Calculated properties

| compound | space group | system | functional | remark | result |
|---|---|---|---|---|---|
| Au1 Mg6 Rh2 | P-3m1 | - | r²SCAN | - | principal EFG component Vzz at the Au site 2.18 ×10²¹ V/m²; electric field gradient asymmetry η at the gold nucleus 0.00; Au quadrupolar coupling magnitude 28.8 MHz; Au NQR frequency ν_NQR (highest line) 14.4 MHz |
| LaPdAs | P63/mmc | - | HSE06+SOC | - | undoped thermopower at 600 K with ∇T along c -28 μV/K |
| Cu14 Pt1 Zn1 | Amm2 | - | r²SCAN | - | principal EFG component Vzz at the Pt site -4.87 ×10²¹ V/m²; electric field gradient asymmetry η at the platinum nucleus 0.67 |
| Y4Ni3Au | Pmm2 | 197Au Mössbauer spectrum | r²SCAN | - | quadrupole splitting (QS) at the Au site 2.47 mm/s; principal EFG component Vzz at the Au site 21.0 ×10²¹ V/m²; electric field gradient asymmetry η at the gold nucleus 0.83 |
| rhombohedral Bi2Te3 (0001) covered by cubic SrTiO3 (110) | - | - | r²SCAN+rVV10 with HSE06 band edges | - | valence-band offset (SrTiO3 minus Bi2Te3) -1.95 eV; conduction-band offset (SrTiO3 minus Bi2Te3) 1.30 eV |
| Ce3 In1 Ni1 Pt2 Sn2 | Amm2 | - | r²SCAN | - | principal EFG component Vzz at the Pt site 43.6 ×10²¹ V/m²; electric field gradient asymmetry η at the platinum nucleus 0.11 |
| Ca4 Mg1 N1 | Cmcm | - | r²SCAN+rVV10 | - | principal EFG component Vzz at the Mg site 0.49 ×10²¹ V/m²; electric field gradient asymmetry η at the magnesium nucleus 0.33; Mg quadrupolar coupling magnitude 2.34 MHz; Mg NQR frequency ν_NQR (highest line) 0.687 MHz |
| stannite Cu2BeSnS4 | - | Fe-for-Sn substitution (Fe_Sn) | HSE | - | (-1/-2) level relative to the valence band maximum 1.13 eV; (-1/-2) level's depth below the conduction band minimum 0.03 eV |
| Ga3 Ti4 V2 | C2/m | - | r²SCAN+SOC | - | MAE density 0.0053 MJ/m³; E_MCA 0.0023 meV per magnetic atom |
| MnAl3 | Pmmn | - | r²SCAN+SOC | - | MAE density 0.034 MJ/m³; E_MCA 0.012 meV per magnetic atom |
| N1 Sb2 Sr4 | I4/mmm | - | r²SCAN+SOC | - | nitrogen orbital moment m_orb for S ∥ c -0.023 μ_B |
| Au1 Sb1 | Cmcm | 197Au Mössbauer spectrum | r²SCAN+rVV10 | - | quadrupole splitting (QS) at the Au site -1.64 mm/s; principal EFG component Vzz at the Au site -14.2 ×10²¹ V/m²; electric field gradient asymmetry η at the gold nucleus 0.74 |
| O12 Ru1 Tl2 W3 | C2/m | - | r²SCAN | - | mean atoms-in-molecules (AIM) charge on Tl 0.87 e; mean atoms-in-molecules (AIM) charge on Ru 2.04 e; mean atoms-in-molecules (AIM) charge on W 3.17 e; mean atoms-in-molecules (AIM) charge on O -1.11 e |
| Co1 Mn3 N4 | I-42m | - | r²SCAN+SOC | - | nitrogen orbital moment m_orb for S ∥ c -0.002 μ_B; mL(N) with spins along the a direction -0.002 μ_B |
| B1 O3 Tl3 | P6_3/m | at 300 K | r²SCAN | - | phonon frequency below which 90% of the heat is carried for a grain size of 100 nm 152 cm⁻¹ |
| Cr3 Ir1 Rh4 | I4/mmm | - | r²SCAN | - | principal EFG component Vzz at the Ir site -6.66 ×10²¹ V/m²; electric field gradient asymmetry η at the iridium nucleus 0.00; Ir quadrupolar coupling magnitude 131 MHz; Ir NQR frequency ν_NQR (highest line) 65.7 MHz |
| Ag2 Au1 F6 Zn1 | P-1 | 197Au Mössbauer spectrum | r²SCAN | - | quadrupole splitting (QS) at the Au site -0.72 mm/s; principal EFG component Vzz at the Au site -6.75 ×10²¹ V/m²; electric field gradient asymmetry η at the gold nucleus 0.23 |
| Au1 K1 Se3 Th1 | Cmcm | - | r²SCAN+rVV10 | - | Au quadrupolar coupling magnitude 125 MHz; Au NQR frequency ν_NQR (highest line) 64.2 MHz |
| Co5 Ga1 Ti4 | P4/mmm | - | r²SCAN+SOC | - | MAE density 0.0026 MJ/m³; E_MCA 0.0004 meV per magnetic atom |
| Cl1 O1 Sc1 | Pmmn | electrons | HSE06+SOC | - | S (600 K, doping 1e+18 cm⁻³) -783 μV/K; S (600 K, doping 1e+19 cm⁻³) -584 μV/K; S (600 K, doping 1e+20 cm⁻³) -387 μV/K; S (600 K, doping 1e+21 cm⁻³) -196 μV/K |
| cubic La2O3 | Ia-3 | holes | HSE06+SOC | - | highest power factor normalised by the relaxation time at 900 K 7.7 ×10¹⁰ W/(m K² s) |
| GaN–amorphous Al0.7Y0.3O1.5 interface | - | - | r²SCAN | a learned potential made the glass | density of the dielectric 3.710 g/cm3; high-frequency dielectric constant of the insulator 3.046 |
| Bi2In4S9 | P21/m | electrons | r²SCAN+SOC | - | S (300 K, doping 1e+21 cm⁻³) -12 μV/K |
| Hg1 Mn1 Se2 | R-3m | - | r²SCAN+rVV10 | - | principal EFG component Vzz at the Hg site 0.10 ×10²¹ V/m²; electric field gradient asymmetry η at the mercury nucleus 0.00; Hg quadrupolar coupling magnitude 0.926 MHz; Hg NQR frequency ν_NQR (highest line) 0.463 MHz; principal EFG component Vzz at the Se site -0.30 ×10²¹ V/m² |